Simulation summary

Task: estimate the HSE06 + SOC result for electrons in TlNbOBr4 in C2.
Answer: S (600 K, doping 1e+18 cm⁻³) -637 uV/K, S (600 K, doping 1e+19 cm⁻³) -439 uV/K, S (600 K, doping 1e+20 cm⁻³) -241 uV/K and S (600 K, doping 1e+21 cm⁻³) -59 uV/K

Task: estimate the r2SCAN result for Na2C3O2 in No. 15.
Answer: F_vib(50 K) 93 meV/atom, F_vib(100 K) 91 meV/atom, F_vib(200 K) 80 meV/atom, F_vib(298 K) 62 meV/atom, F_vib(600 K) -27 meV/atom and F_vib(1000 K) -196 meV/atom

Task: estimate the r2SCAN result for Co21Ga2B6 in No. 225.
Answer: one-dimensional rms displacement of Co atoms at 298 K 0.071 Å, one-dimensional rms displacement of Ga atoms at 298 K 0.095 Å and one-dimensional rms displacement of B atoms at 298 K 0.076 Å

Task: estimate the HSE06 result for Si in No. 12.
Answer: ε∞ 11.3, real part of the refractive index 3.36, linear birefringence 0.159, below-gap reflectance 0.292 and αe 3.87 Å³ per formula unit
In experiments on Si (Fd-3m), the electronic permittivity is 11.9 (optical frequency) and the refractive index is 3.42 (mid-infrared).